| compound | space group | functional | real part of the dielectric function at 633 nm | imaginary part of the dielectric function at 633 nm |
|---|---|---|---|---|
| YScZnGa | F-43m | DFT (r2SCAN) | 1.6 | 25 |
| Sc<sub>3</sub>Zr<sub>5</sub> | Cmmm | DFT (r2SCAN) | -5.5 | 16 |
| NbFeCoAl | F-43m | DFT (r2SCAN) | 14 | 23 |
| CaLaCu2 | Amm2 | DFT (r2SCAN) | -6.0 | 9.1 |
| Rh7Bi | Fm-3m | DFT (r2SCAN) | -20 | 34 |
| Ca<sub>3</sub>Zn<sub>4</sub>Ge<sub>4</sub> | Immm | DFT (r2SCAN) | 19 | 25 |
| LaCu<sub>3</sub> | Pnma | DFT (r2SCAN) | -7.0 | 21 |
| Pt<sub>4</sub>Cu<sub>3</sub>Ge | I4/mmm | DFT (r2SCAN) | -1.8 | 22 |
| Cs2In3 | I4/mmm | DFT (r2SCAN) | 3.4 | 20 |
| TiTaAl6 | P4/mmm | DFT (r2SCAN) | 16 | 24 |
| DyRu2P2 | I4/mmm | DFT (r2SCAN) | 4.9 | 14 |
| Mg<sub>3</sub>Pt<sub>12</sub>Zn | P4/mmm | DFT (r2SCAN) | -7.5 | 24 |
| La<sub>3</sub>YIn<sub>2</sub> | Pmc2<sub>1</sub> | DFT (r2SCAN) | -5.2 | 22 |
| ZrMnGe2 | P4/nmm | DFT (r2SCAN) | 3.8 | 25 |
| NiRhAl<sub>2</sub> | P4/mmm | DFT (r2SCAN) | -2.1 | 11 |
| Nd<sub>12</sub>Re<sub>5</sub>C<sub>15</sub> | P-62m | DFT (r2SCAN) | 8.4 | 15 |
| Ag2AuSiSe4 | I-42m | r2SCAN+rVV10 | 6.3 | 2.9 |
| Ba<sub>2</sub>PdGa<sub>10</sub> | I4/mmm | DFT (r2SCAN) | -1.4 | 21 |
| LaCu<sub>5</sub> | F-43m | DFT (r2SCAN) | -0.65 | 22 |
| RuPd3In4 | P4/mmm | DFT (r2SCAN) | -6.1 | 11 |
| SmNi2P2 | I4/mmm | DFT (r2SCAN) | 1.8 | 15 |
| TcBe<sub>22</sub> | Fd-3m | DFT (r2SCAN) | 3.0 | 22 |
| Ti<sub>2</sub>Pt<sub>9</sub>Sn | P4/mmm | DFT (r2SCAN) | 23 | 38 |
| Mn<sub>3</sub>Ni<sub>7</sub>Ge<sub>2</sub> | I4/mmm | DFT (r2SCAN) | -0.52 | 21 |